DFT results

Formula, Space group, Case, Functional, Remark, Result
L12 AuCu3, -, "+3% uniaxial deformation along [001], cell otherwise fixed", CHGNet 0.3.0 (machine-learned potential), without LO-TO splitting, highest zone-center phonon frequency 162 cm⁻¹
V3ReS8, P-6m2, at p = 0.5 GPa, DFT (PBEsol), -, density of states within about 0.4 eV of the Fermi level 0.630 states/eV per atom; spin polarisation near the Fermi level -6.73 %; largest spin moment on one atom 0.771 μB
In7AlP2As6, Pm, at p = 6 GPa, DFT (PBE), -, lattice constant a 8.339 Å; lattice constant b 4.165 Å; lattice constant c 11.75 Å; density 5.463 g/cm³; mean distance to the nearest neighbour 2.511 Å; shortest distance from In to its first shell of neighbours 2.503 Å
Y2Cl3Br3, Pm, on the lattice of La2Cl3Br3, HSE06 hybrid DFT, -, theoretical smallest direct gap 4.847 eV
Hg2Mg4Se3Te3, P3m1, -, PET-MAD-S 1.6 (machine-learned potential), -, shear modulus (Hill average) 13.99 GPa; Young's modulus (Hill average) 37.74 GPa; elastic constant C11 61.54 GPa; elastic constant C12 34.28 GPa; elastic constant C13 28.63 GPa; elastic constant C33 69.05 GPa
Nb4As3P, C2, -0.8% biaxial strain in the (010) plane, DFT (PBEsol), -, volume 17 Å³ per atom
HfTa2C3, C2/m, -3% uniaxial strain along [010], DFT (PBE), -, lattice constant a 5.573 Å; lattice constant b 9.311 Å; lattice constant c 5.582 Å; density 13.98 g/cm³; mean distance to the nearest neighbour 2.231 Å; shortest distance from Hf to its first shell of neighbours 2.262 Å
ThRh2, P63/mmc, at 1.5 GPa, DFT (PBEsol), -, lowest optical phonon at the zone centre (negative if imaginary) 64.60 cm⁻¹
ScVMo2, P2/m, under biaxial strain of +1.5% in the (010) plane, PET-MAD-S 1.6 (machine-learned potential), -, volume 16 Å³ per atom
RuCo2NiSi8, Pmmm, +3.6% [010]/[100] shear strain, r2SCAN meta-GGA, -, density of states within about 0.4 eV of the Fermi level 0.311 states/eV per atom
Cd2SeTe, P-4m2, under biaxial strain of -0.8% in the (001) plane, PET-OMAD-S+D3(BJ) (machine-learned potential), -, volume 30 Å³ per atom
Sc2YN3, P-3m1, fixed Sc2InN3 cell, DFT (PBEsol), -, density of states within about 0.2 eV of the Fermi level 0.035 states/eV per atom